{"formula": "CoRh6Ir5", "sg": "Immm", "xc": "r²SCAN", "electrons per atom (filled shells, Co 3d)": 7.6, "band centre from the Fermi level (filled shells, Co 3d) [eV]": -2.79, "electrons per atom (filled shells, Rh 4d)": 8.2, "band centre from the Fermi level (filled shells, Rh 4d) [eV]": -3.35, "electrons per atom (filled shells, Ir 5d)": 7.8, "band centre from the Fermi level (filled shells, Ir 5d) [eV]": -3.71}